Computed values

Task: estimate the GGA-PBEsol result for LaYAl2O6 [Imm2] (at 3 GPa).
Answer: volume 10.3 Å3/atom

Q: What does LDA+U give for cuprous hexafluoroantimonate (CuSbF6) [R-3]?
A: The net magnetic moment μ is 0.00 μB/atom.

Task: estimate the EAM (force field) result for Ag2AuCu5 [Amm2] (remark: without LO-TO splitting).
Answer: top zone-centre optical mode 217 cm^-1

Q: What does HSE06 hybrid DFT give for MnAu8Cu2 [C2/m] (+1.5% biaxial strain in the (100) plane, other dimensions held)?
A: The average DOS within approximately ±0.4 eV of the Fermi level is 0.245 states/eV per atom, the spin polarization near EF is -1.91 % and the maximum spin magnetic moment on a single atom is 4.523 Bohr magnetons.

Task: estimate the r2SCAN meta-GGA result for TaNb5P6 [Amm2] (-2% biaxial strain in the (100) plane).
Answer: longest center-to-vertex distance in the Nb coordination polyhedron 2.530 Å and strain perpendicular to the (100) plane 1.438 %

Task: estimate the r2SCAN meta-GGA result for Ta6WMo5 [Immm].
Answer: lattice parameter a 4.548 Å, length of lattice vector b 6.433 Å, length of lattice vector c 13.67 Å, density ρ 14.53 g/cm3 and mean nearest-neighbour (NN) spacing 2.784 Å

Q: What does r²SCAN+D3(BJ) give for NbMo3Se7Te [P3m1] (+2% biaxial strain in the (0001) plane, other dimensions held)?
A: The mean nearest-neighbour (NN) spacing is 2.577 Å, the shortest Te nearest-neighbour distance is 2.716 Å and the longest center-to-vertex distance in the Te coordination polyhedron is 2.716 Å.

Task: estimate the HISS result for RhCu4Al5 [C2/m] (+1.5% biaxial strain in the (010) plane).
Answer: volume 14.3 Å3/atom